Calculated properties

monoclinic HfO2 (P21/c), F on O's site next to Lu on Hf's site, charge -1, spin 1/2, on the O site with 3 Hf at a mean 2.08 Å, about C1 symmetry, nucleus: Hf with 7 O at 2.04 to 2.24 Å, 3.53 Å from the atom with the most spin
functional: r2SCAN on HSE06 geometries
remark: hardly checked against measurements for such a metal; the orbital term is left out, and may be large; the isotropic part lacks core polarization
A_iso(¹⁷⁷Hf): 9.99 MHz
¹⁷⁷Hf anisotropic hyperfine parameter b (A∥ = a + 2b): -0.34 MHz